DFT results

The reaction O-SiH3* + Me2NNH2 → O-SiH2(NHNMe2)* + H2 (co-reactant's ligand exchange; following O-H* + SiH3(NiPr2) → O-SiH3* + HNiPr2; the grafted Si is bonded to one O of the surface) on α-cristobalite SiO2(101) slab with 4.9 single Si–OH groups per square nanometer of surface (simulation cell of area 1.63 nm²) was studied in r2SCAN+rVV10, where its length of the newly formed Si–N bond in the product equals 1.74 Å and its length of the newly formed H–O bond in the product equals 1.00 Å.
Within r2SCAN, a Ga atom (bonded to 4 O and 1 H; to 4 O without the defect; 2.20 Å from the defect) at an O vacancy with one H 3.5 Å away (charge -1; as H on metal; the missing O was bonded to 1 In and 2 Ga; the metals nearest to the vacant site are In at 1.5 Å, Ga at 1.7 Å, In at 2.6 Å, Ga at 2.9 Å and Ga at 3.2 Å) in amorphous multicomponent oxide with In, Ga and Zn cations in a mole ratio of 1:2:1 (remark: not checked against measurements; a learned potential made the glass; metals trap two of the electrons, and in HSE06 such forms are almost never as stable as charge +1; without the cell's charged background, about 0.2 eV higher per unit of positive charge; with the core hole its sign may differ) is found to have an initial-state ΔBE(Ga 1s) vs. the Ga mean in the defect-free film of 0.18 eV and an initial-state Ga 1s core-level binding energy shift relative to the same atom in the defect-free structure of 0.26 eV.
A complex of S on the N site and a N vacancy in wurtzite AlN (charge +1, spin 1/2, about C1 symmetry, nucleus: N with 4 Al at 1.87 to 1.89 Å, 4.52 Å from the atom with the most spin) was studied in HSE06, where its ¹⁴N HFC principal value Aii (lowest in magnitude) equals 16.6 MHz, its principal component of A(¹⁴N) with the second-largest magnitude equals 16.8 MHz, its principal ¹⁴N hyperfine coupling constant of largest magnitude equals 23.6 MHz and its core-polarization contribution to the ¹⁴N isotropic hyperfine coupling constant equals -1.92 MHz.
Rhenium atoms randomly occupying tantalum lattice sites in Ta (space group Im-3m) (3.0 for every 100 atomic sites of the perfect crystal) was studied in r2SCAN on PBEsol geometries, where its DOS at EF equals 1.2 states/(eV atom).
The 12 Zn atoms in amorphous gallium-zinc oxide (5:1 Ga:Zn) (non-defective cell, melt-quench realization 3) was studied in r2SCAN (remark: not checked against measurements; a learned potential made the glass), where its site-averaged Zn 1s binding energy shift ΔEB neglecting final-state effects for the 7 atoms with a first coordination shell of 4 O, relative to the overall Zn average equals -0.02 eV and its site-averaged Zn 1s binding energy shift ΔEB neglecting final-state effects for the 4 atoms with a first coordination shell of 5 O, relative to the overall Zn average equals 0.01 eV.
Within rev-vdW-DF2, the Ir_Co defect 0.1 Å beneath the Co/Si-terminated (100) surface of CoSi is found to have a vertical offset of Ir above the highest atoms of the clean substrate of 0.09 Å, an Ir off-centering distance of 0.15 Å, a shortest d(Ir–Si) of 2.38 Å, a shortest d(Ir–Co) of 2.74 Å, a QTAIM charge of Ir of -1.41 e and a Δr_max (host atoms) of 0.10 Å.
A complex of Al on the Si site and P on the Si site in Hf1 O4 Si1 (space group I4_1/amd) (charge +1, spin 1/2, about Cs symmetry, nucleus: Si with 4 O at 1.63 Å, 3.31 Å from the atom with the most spin) was studied in HSE06, where its local spin population from Voronoi analysis equals -0.001 electrons.
Br diffusing interstitially in theta-Al2O3 (path: the lowest for long-range travel along one line, charge +1) was studied in r2SCAN (remark: a rival form or path lies close; not checked against measurements), where its activation energy for migration under hydrostatic strain, volume change -1.5% equals 0.318 eV, its activation energy for migration under hydrostatic strain, volume change +1.5% equals 0.248 eV, its migration energy at -2% biaxial strain in the (001) plane equals 0.701 eV, its migration energy at +2% biaxial strain in the (001) plane equals 0.031 eV, its Em under [100] uniaxial stress at -1% strain equals 0.334 eV and its Em under [100] uniaxial stress at +1% strain equals 0.237 eV.
Within r2SCAN molecular dynamics, one impact of a neutral 15 eV Ar atom on bare Ge(100) p(2x2) slab with tilted dimers (normally incident, offset 0.1 Å from the centre of the widest interatomic gap at the top, straight-line path 1.88 Å from one Ge 1.6 Å below the top and 0.26 Å from a second Ge 3.0 Å below the top, Ts = 0 K, depth positive into the host from its highest atom, negative above) (remark: one trajectory, not a mean) is found to have a ΔE_pot(t = 220.3 fs) of 9.36 eV and a ΔE_pot(t = 556.3 fs) of 5.88 eV.
The etch step H(g) → H (on the site's neighbour Ge), with the surface's Si-Ge parted (the first reaction of H• near the Si-Ge back bond of (*Ge)2SiCl2; once the site has reacted with 1 Cl2) on Si0.5Ge0.5(100)-(2×1):Cl (one Cl per dimer atom) (near the site: one Ge that starts bonded to Si at 2.37, Si at 2.39, Si at 2.42 and Ge at 2.47 Å, 1.22 nm² cell) was studied in RPBE//r2SCAN+rVV10 (remark: not checked against measurements; includes the strain of a crowded layer; one random arrangement of the alloy), where its reactant adsorption energy (negative if bound) equals 0.10 eV and its reaction energy from separated reactants to product equals -1.01 eV.
Within DD-PBE0 on HSE06 geometries, Tc on Zr's site in monoclinic ZrO2 (space group P21/c) (charge -1, spin 1, about C1 symmetry, nucleus: Tc with 6 O at 2.00 to 2.22 Å, part of the defect and with the most spin) (remark: not checked against measurements) is found to have a CQ(⁹⁹Tc) of -55.8 MHz.
Si-N bond breaking by acid hydrolysis (H3O⁺, aqueous) in the SiF3-N(CH3)SiH3 cluster model of SiCN (1 M etchant, 3 more waters treated explicitly, associative channel) was studied in r2SCAN-D4/SMD//B3LYP-D4 (remark: this method missed its lab check; ωB97M-V's Si-N barriers are far below those from measured etch rates), where its effective activation Gibbs energy at 25 °C (maximum rise above the lowest preceding minimum, reactants included) equals 56.7 kJ/mol and its decadic logarithm of the Eyring–Polanyi rate per bond in s⁻¹ at 25 °C with etchant at 1 mol dm⁻³ equals 2.9.